[r²SCAN] rutile germania, diffusion of interstitial sulfur, path: the lowest for long-range travel along one line, charge 0 (remark: a rival form or path lies close; not checked against measurements): lowest principal value of the elastic dipole difference, saddle point minus orientation-averaged ground state (positive = expansive) = -7.7 eV, middle eigenvalue of ΔP = P_saddle − ⟨P_ground state⟩, with ⟨ ⟩ the average over orientations (positive for lattice expansion) = -3.2 eV, largest eigenvalue of ΔPij = Pij(saddle) − ⟨Pij(ground state)⟩ averaged over orientations (positive for lattice expansion) = 8.3 eV